compound & symmetry & system & functional & remark & calculated band gap [eV] & measured \\
\hline
BiCaS$_{2}$Br & C2/m, No. 12 & - & r2SCAN & - & 2.30 & - \\
ScPt5Sb & P4/mmm & +2.4% uniaxial strain along [100] & LAK & - & 0.00 & - \\
Pt$_{8}$Cu intermetallic & I4/mmm, No. 139 & on the lattice of Rh8Cu & HSE12 & - & 0.00 & - \\
NiSeO & P2$_{1}$3, No. 198 & - & HSE06 & - & 0.00 & - \\
NiAgSn$_{2}$ intermetallic & P2$_{1}$/m, No. 11 & on the lattice of NiCuSn2 & HSE06 & - & 0.00 & - \\
Y$_{3}$Ru$_{2}$Zn$_{4}$ intermetallic & C2/m, No. 12 & +2% biaxial strain in the (001) plane & HSEsol & - & 0.00 & - \\
HfSi$_{2}$O$_{6}$ & C222, No. 21 & at 10 GPa & r2SCAN & - & 5.38 & - \\
C$_{5}$H$_{5}$NO & P4$_{1}$2$_{1}$2, No. 92 & at 4 GPa & HSE06+D3 & - & 4.25 & - \\
chromium tantalum niobium carbide (Cr$_{2}$TaNbC$_{4}$) & P2/m, No. 10 & - & HSE06 & - & 0.00 & - \\
La3Cu4Sn4 & I-43m & - & LDA & - & 0.00 & - \\
tungsten vanadium tin sulfide (W$_{2}$VSnS$_{8}$) & Imm2, No. 44 & -2.25% biaxial strain in the (010) plane, other dimensions held & HSE12s & - & 0.00 & - \\
LaPtAl intermetallic & C2/m, No. 12 & on the lattice of LaNiAl & HSE06 & - & 0.00 & - \\
CuHfSiAs & P4/nmm, No. 129 & +2.25% shear strain between [001] and [100] & WC & - & 0.00 & - \\
aluminum titanium tantalum oxide (AlTiTaO$_{6}$) & P4$_{2}$nm, No. 102 & - & PBEsol & - & 2.01 & - \\
Mo3CAs & Cmcm & - & r²SCAN+SOC & - & 0.00 & - \\
WTeO$_{6}$ & P6/mmm, No. 191 & -1.2% biaxial strain in the (11-20) plane & PBE0@PBE & - & 2.87 & - \\
Ba$_{2}$Zn$_{2}$Sn intermetallic & C2/c, No. 15 & - & HSE06 & - & 0.00 & - \\
Mg3LaHf2 & P4/mmm & - & revTPSS & - & 0.00 & - \\
C5H14ClN3 & P21/c & at 8 GPa & HSE06+D3 & - & 5.71 & - \\
PtNi intermetallic & R$\bar{3}$m, No. 166 & no spin & LDA (VWN) & - & 0.00 & Pt0.5Ni0.5 (alloy, disordered fcc, Fm-3m): band gap = 0 eV (a metal, no gap) \\
zirconium vanadium telluride (ZrV$_{2}$Te$_{4}$) & Cm, No. 8 & - & PBEsol+DMFT & - & 0.33 & - \\
magnesium aluminum oxide (Mg$_{2}$Al$_{2}$O$_{5}$) & P6$_{3}$/mmc, No. 194 & - & TASK & - & 5.99 & - \\
indium bismuth selenide (In$_{2}$Bi$_{2}$Se$_{5}$) & P$\bar{3}$m1, No. 164 & - & sX-LDA & - & 0.00 & - \\
uranium iridium germanide (UIr$_{6}$Ge$_{6}$) & P6/mmm, No. 191 & - & PBEsol+SOC & not the ground state & 0.00 & - \\
chromium manganese iodide (CrMn$_{2}$I$_{6}$) & C2/m, No. 12 & +1% biaxial strain in the (001) plane, other dimensions held & vdW-DF & doubtful: the gap is so narrow that the bands may be crossed or inverted & 0.12 & - \\
silicon tetrafluoride & C2/c, No. 15 & +1% biaxial strain in the (001) plane & HSE06+D3 & - & 10.26 & - \\
Pt$_{3}$Rh$_{2}$CuAl$_{6}$ intermetallic & Cmmm, No. 65 & - & LDA & - & 0.00 & - \\
MgY$_{2}$ intermetallic & I4/mmm, No. 139 & +1.5% biaxial strain in the (100) plane & r2SCAN & - & 0.00 & - \\
CBr4 & Cmc21 & - & PBE0 & - & 5.16 & - \\
SnGeAs$_{4}$Te$_{8}$ & C2/m, No. 12 & - & TM & - & 0.19 & - \\
C16H12N2O8PtS4 & P-1 & at 8 GPa & LDA & - & 0.85 & - \\
Cu2TlSe2 & I4/mmm & - & AM05 & - & 0.00 & - \\